Computed values

| Formula | Space group | System | Theory | Remark | Result | experiment |
|---|---|---|---|---|---|---|
| ordered AlP0.75As0.25 | R3m | - | PBE+D3(BJ) | - | formation energy -0.6 eV per atom | - |
| Mg2PdZn | P4/mmm | -0.5% uniaxial strain along [001] | PBEsol | doubtful | mean Fermi velocity 9.809 10⁵ m/s | - |
| InGaAlP3 | P3m1 | - | PBEsol | - | transverse speed of sound in a polycrystal 3.308 km/s; elastic Debye temperature 391.7 K | - |
| InScO3 | C2/m | +1% biaxial strain in the (010) plane | PBE | - | longest distance from Sc to its first shell of neighbours 2.299 Å; strain normal to the (010) plane -0.640 % | - |
| PrLaAl2Si2 | Imm2 | - | PET-OMat-S (machine-learned potential) | - | bulk modulus 80 GPa | - |
| BaCaMg4P4 | P2/m | - | PBEsol | - | formation energy -0.9 eV per atom | - |
| BaCaF2Cl2 | P4mm | +1.6% uniaxial strain along [001], other dimensions held | HSE06@PBE | - | theoretical smallest direct gap 6.500 eV | - |
| Pt3NiGeSi3 | Pm | -2% uniaxial strain along [100] | PBEsol | - | density of states within about 0.2 eV of the Fermi level 0.287 states/eV per atom; energy relative to the unstrained cell 3.647 meV/atom; uniaxial stress, positive in tension -4.192 GPa | - |
| MgZnO2 | Cm | P3m1 order | r2SCAN | doubtful: it includes the strain energy of another functional's geometry | energy relative to the Pm order -1.376 meV/atom | - |
| HfZr2AlN4 | Pmm2 | - | r2SCAN | - | density of states within about 0.2 eV of the Fermi level 0.242 states/eV per atom | - |
| InGa3Al2N6 | Cm | - | PET-MAD-S 1.6 (machine-learned potential) | - | formation energy -0.9 eV per atom | - |
| NbW2MoSe8 | Pmm2 | -1% uniaxial strain along [001] | GFN1-xTB (tight binding) | - | theoretical band gap 0.0 eV | - |
| Cs2Te | P63/mmc | - | PET-MAD-S 1.6 (machine-learned potential) | - | elastic constant C44 7.43 GPa | - |
| ordered GaTe0.5Se0.5 | R3m | -0.75% biaxial strain in the (0001) plane | PBEsol+D3 | - | volume 27 Å³ per atom | - |
| LiMg14FeO16 | P4/mmm | - | PBEsol | - | density 3.676 g/cm³; mean distance to the nearest neighbour 2.053 Å; lattice constant a 8.419 Å; lattice constant c 4.199 Å; mean distance from the Fe site to its 6 nearest neighbours 2.055 Å | - |
| NbSn2S3Se3 | P3m1 | - | PBE+D3(BJ) | - | density of states at the Fermi level 0.291 states/eV per atom | - |
| PbHgTe2 | R-3m | - | PBEsol | without LO-TO splitting | highest zone-center phonon 108 cm⁻¹ | - |
| VAl5 | R-3c | - | PET-MAD-S 1.6 (machine-learned potential) | - | bulk modulus 106 GPa | - |
| MnTi2O4 | Fd-3m | +1.5% uniaxial strain along [110] | PBEsol | - | density 4.686 g/cm³; mean distance to the nearest neighbour 1.995 Å; shortest distance from Mn to its first shell of neighbours 1.978 Å; longest distance from Mn to its first shell of neighbours 1.979 Å; mean transverse strain -0.552 % | unstrained MnTi2O4 (spinel, Fd-3m): density = 4.48 g/cm³ (X-ray density) |
| ZrSi6C4Ge3 | R3m | - | PBE | doubtful | density of states within about 0.4 eV of the Fermi level 0.286 states/eV per atom | - |
| TaWMo2Si8 | Cmm2 | at 1.5 GPa | SevenNet-l3i5 (machine-learned potential) | - | volume 14 Å³ per atom | - |
| Mo3C2 | P6_3/mmc | at 8 GPa | PBEsol | - | density of states within about 0.2 eV of the Fermi level 0.569 states/eV per atom | - |
| TaNbN | P4/nmm | - | SevenNet-0 (machine-learned potential) | - | lowest optical phonon at the zone centre (negative if imaginary) 51.45 cm⁻¹ | - |
| Zn3InAlO6 | R3m | - | PBEsol | - | lowest optical phonon at the zone centre (negative if imaginary) 53.86 cm⁻¹ | - |